First-principles data

| Formula | Symmetry | Method | S-wave velocity of the polycrystalline material [km/s] | Debye temperature Θ_D from the average sound velocity [K] |
|---|---|---|---|---|
| Ti-Cu-Ni compound TiCuNi4 | R3m | r²SCAN | 3.379 | 496.2 |
| Ru-Pt-Ag-Cu compound RuPt5Ag4Cu4 | P1 | SevenNet-l3i5 (machine-learned potential) | 1.725 | 234.4 |
| Y2TaNbN4O2 | Pm | MACE-MPA-0 (machine-learned potential) | 2.634 | 370.1 |
| Ta4Nb2Mo | Cmmm | PET-MAD-S 1.6 (machine-learned potential) | 2.279 | 290.1 |
| InAl3P2Sb2 | Cm | PET-MAD-S 1.6 (machine-learned potential) | 2.752 | 308.0 |
| RbTlCdSe2 | C2/m | GGA-PBEsol | 1.116 | 115.6 |
| EuRhAl4SiGe | I4/mmm | MACE-MPA-0 (machine-learned potential) | 2.897 | 363.2 |
| CaPb2SnTeS3 | Pm | r²SCAN | 1.906 | 208.5 |
| barium strontium tin oxide BaSr2SnO | P4/mmm | AM05 | 2.570 | 275.9 |
| MgZnGaPN4 | Pc | PET-OMAD-S+D3(BJ) (machine-learned potential) | 4.327 | 654.1 |
| RbLi2AcBiSb | C2/m | r²SCAN | 1.880 | 192.3 |
| ScTi3Co16Au4 | P-43m | SevenNet-0 (machine-learned potential) | 2.049 | 292.4 |
| chromium indium chloride Cr2InCl6 | P-31m | GGA-PBEsol | 1.469 | 167.6 |
| Ba4Mg4SiGe3 | Pm | GGA-PBEsol | 2.321 | 254.1 |
| lithium hafnium zirconium nitride LiHfZrN3 | C2/m | PET-OMat-S (machine-learned potential) | 3.065 | 446.3 |
| Mn10FeOs | P1 | SevenNet-l3i5 (machine-learned potential) | 3.114 | 466.2 |
| calcium magnesium zinc nitride CaMg2ZnN | P4/mmm | GGA-PBEsol | 3.691 | 467.0 |
| strontium lead fluoride Sr2PbF6 | Immm | GGA-PBEsol | 2.314 | 304.2 |
| zinc tungsten oxide Zn2WO4 | C2/c | GGA-PBEsol | 2.522 | 354.1 |
| Bi4STe4Se | Cm | GFN1-xTB (tight binding) | 1.717 | 189.5 |
| Ag4Au4Al | Cm | PET-OMAD-S (machine-learned potential) | 1.501 | 198.2 |
| ordered AlP0.5As0.5 | I-42d | GGA-PBEsol | 3.721 | 442.8 |
| Ba4SeSTe2 | Pmm2 | r²SCAN | 2.070 | 201.2 |
| hafnium titanium gallium nitride Hf3Ti9Ga4N2 | Fmmm | PET-OMAD-S (machine-learned potential) | 2.514 | 338.1 |